Computed values

When Rh₃Mg₂Sb (P3̄m1) is calculated with DFT (r2SCAN), the magnetization M is 0.00 μB/atom.
When antifluorite Rb₂Se (Fm3̄m) is calculated with hybrid DFT (HSE06), the magnetization M is 0.00 μB/atom.
We ran DFT (r2SCAN) on Cu₃SrSi₂ (C2/m) and found that its magnetization M is 0.00 μB/atom.
We ran DFT (r2SCAN) on Cu₄HfY₂Ge₄ (Immm) and found that its magnetization M is 0.00 μB/atom.
We ran DFT (r2SCAN) on AgTiO(PO4) (Pna21) and found that its magnetization M is 0.00 μB/atom.
We ran DFT (r2SCAN) on ScNdSb (I4/mmm) (remark: 4f moments left out) and found that its magnetization M is 0.00 μB/atom.
When antifluorite Mg₂Ge (Fm3̄m) is calculated with r2SCAN+rVV10, the magnetization M is 0.00 μB/atom.
We ran HSE06+D3 on GaAg₂TlTe₄ (I4̄) and found that its magnetization M is 0.00 μB/atom.
We ran DFT (r2SCAN) on EuSi (Cmcm) and found that its magnetization M is 3.58 μB/atom.
When Mg₁₅BaC₈ (F4̄3m) is calculated with r2SCANh, the magnetization M is 0.00 μB/atom.
When Sr2Ag6In (P-3m1) is calculated with DFT (r2SCAN), the magnetization M is 0.00 μB/atom.
When RhNi₄Nb (Cm) is calculated with DFT (r2SCAN) (remark: the magnetic order is undecided), the magnetization M is 0.24 μB/atom.
When MgNaSb (P4/nmm) is calculated with DFT (r2SCAN), the magnetization M is 0.00 μB/atom.
We ran r2SCAN+rVV10 on CuLuSrS₃ (Cmcm) and found that its magnetization M is 0.00 μB/atom.
We ran DFT (r2SCAN) on LiKS (P4/nmm) and found that its magnetization M is 0.00 μB/atom.
When SnHf₃O₈ (P2) is calculated with r2SCAN+rVV10, the magnetization M is 0.00 μB/atom.
When Au₂Mg₅ (P6₃/mmc) is calculated with DFT (r2SCAN), the magnetization M is 0.00 μB/atom.
We ran optB86b-vdW on InGe₇F₃₂ (I4̄3m) (remark: the magnetic order is undecided) and found that its magnetization M is 0.03 μB/atom.
We ran HSE06+D3 on AlSe (P6₃/mmc) and found that its magnetization M is 0.00 μB/atom.
When InHgPSe (Pmn2₁) is calculated with DFT (r2SCAN), the magnetization M is 0.00 μB/atom.
We ran hybrid DFT (HSE06) on Li2MgZnN2 (P-4m2) and found that its magnetization M is 0.00 μB/atom.
When NbTiC₂ (I4₁/amd) is calculated with DFT (r2SCAN), the magnetization M is 0.00 μB/atom.
When MoCeO₄ (C2/c) is calculated with r2SCAN+U, the magnetization M is 0.33 μB/atom.
We ran r2SCAN+rVV10 on LuNbGe (P4/nmm) (remark: the magnetic order is undecided) and found that its magnetization M is 0.21 μB/atom.